DFT results

Within r2SCAN+U, α-NaFeO2 [R-3m] is found to have a bulk modulus B of 128 GPa.
Mo6CuZn3N2 [R32] was studied in DFT-r2SCAN, where its bulk modulus B equals 247 GPa.
Within DFT-r2SCAN, Ti2FeNi13Zn8Ga2Al4 [Amm2] is found to have a bulk modulus B of 160 GPa.
Within DFT-r2SCAN, Hf3Ge2Nb2N4 [P-6m2] is found to have a bulk modulus B of 221 GPa.
ordered NbFeGe0.5Si0.5 [Pmc21] was studied in DFT-r2SCAN, where its bulk modulus B equals 179 GPa.
CuIn11W12O48 [Fmmm] was studied in r2SCAN+U, where its bulk modulus B equals 200 GPa.
Y3Hf2N5 [C2/m] was studied in DFT-r2SCAN, where its bulk modulus B equals 211 GPa.
Ti2Ir2PtZn [Cmmm] was studied in DFT-r2SCAN, where its bulk modulus B equals 228 GPa.
Ni(NO3)2 [Pa-3] was studied in r2SCAN+U, where its bulk modulus B equals 55 GPa.
CsBaPd6Si2 [P6/mmm] was studied in DFT-r2SCAN, where its bulk modulus B equals 14 GPa.
Li17Mg18Ni4 [I4/mmm] was studied in DFT-PBEsol, where its bulk modulus B equals 28 GPa.
Li2Mg5In2O9 [Cm] was studied in r2SCAN+rVV10, where its bulk modulus B equals 152 GPa.
Within r2SCAN+rVV10, PbZn5BeIn8Se20 [I-4] is found to have a bulk modulus B of 40 GPa.
Ti2AuO [P63/mmc] was studied in DFT-r2SCAN, where its bulk modulus B equals 179 GPa.
Within r2SCAN+U, Ni7CrNb16O48 [C2] is found to have a bulk modulus B of 161 GPa.
Li2SrCaAl6N8 [P42/m] was studied in DFT-r2SCAN, where its bulk modulus B equals 143 GPa.
Na3O(OH) [Pnma] was studied in DFT-r2SCAN, where its bulk modulus B equals 39 GPa.
Within DFT-r2SCAN, Gd12Mg3Al10Si6O48 [R-3] is found to have a bulk modulus B of 165 GPa.
Mg2MoN3 [C2/m] was studied in DFT-r2SCAN, where its bulk modulus B equals 185 GPa.
Within r2SCAN+rVV10, BaIr4Bi12 [Im-3] is found to have a bulk modulus B of 86 GPa.
Within DFT-PBEsol, moganite (SiO2) [C2/c] is found to have a bulk modulus B of 18 GPa. When SiO2 (amorphous, silica glass) is measured, the bulk modulus is 37 GPa.
ordered Mg0.5Zn0.5SnAs2 [I-4] was studied in r2SCAN+rVV10, where its bulk modulus B equals 60 GPa.
CsGaSe2-mC64 [C2/c] was studied in r2SCAN+rVV10, where its bulk modulus B equals 28 GPa.
Zn3AsTe2 [P1] was studied in r2SCAN+rVV10, where its bulk modulus B equals 53 GPa.
La4Ti3O12 [R-3] was studied in DFT-r2SCAN, where its bulk modulus B equals 165 GPa.
NaFeTiO4 [Pmc21] was studied in r2SCAN+U, where its bulk modulus B equals 151 GPa.
Within r2SCAN+U, RhVO4 [Cmcm] is found to have a bulk modulus B of 107 GPa.
cubic CsHgCl3 [Pm-3m] was studied in r2SCAN+rVV10, where its bulk modulus B equals 37 GPa.
Rb8Hg4InSn2VTe16 [P-42m] was studied in r2SCAN+rVV10, where its bulk modulus B equals 20 GPa.
Within DFT-r2SCAN, HfAu9 [C2/m] is found to have a bulk modulus B of 156 GPa.
TlBr2Cl [Pnna] was studied in r2SCAN+rVV10, where its bulk modulus B equals 18 GPa.
Within DFT-r2SCAN, Zr9C8 [P-31m] is found to have a bulk modulus B of 203 GPa.